* AgInSnO4 (Pmc21): MACE-MPA-0 (machine-learned potential) mean atomic volume 13.6 Å³ per atom
* α-tungsten(VI) oxide (P4/nmm): MACE-MPA-0 (machine-learned potential) compression modulus 174 GPa [experimental value: WO3 (P21/c): bulk modulus = 27 GPa]
* orthorhombic Al2Co3GeO8 (Imm2), -1.5% uniaxial strain along [100]: hybrid DFT (HSE06) largest atomic spin magnetic moment 2.502 μB
* orthorhombic Sn2Ag3Cu3 (Pmm2): MACE-MPA-0 (machine-learned potential) min. optical phonon freq. at Γ (imag. as negative) 57.87 cm⁻¹
* orthorhombic Ta2O5 (tantala) (Pmmn), -1.5% biaxial strain in the (100) plane: DFT (PBEsol) unit-cell edge length a 3.886 Å, unit cell dimension b 12.82 Å, c-axis lattice parameter 3.810 Å, calculated density 7.734 g/cm³, nearest-neighbor distance averaged over all atoms 1.925 Å, distance from tantalum to the closest atom in its first coordination shell 1.893 Å [experimental value: unstrained Ta2O5 (L (β), orthorhombic, P21212): density = 8.31 g/cm³ (11-fold superstructure cell, X-ray density)]
* zinc blende indium phosphide: DFT (PBE) theoretical Eg 0.44 eV [experimental value: band gap = 1.35 eV (sphalerite, at Γ)]
* rhombohedral InScCdO4 (R3m), +1.5% uniaxial strain along [0001]: PBE0 theoretical smallest valence-to-conduction band gap at the same k-point 3.219 eV
* orthorhombic CoFeB (Ima2), -3% biaxial strain in the (001) plane: PET-OMat-S (machine-learned potential) strain energy 21.94 meV atom⁻¹, avg. in-plane stress (+ = tension) -13.34 GPa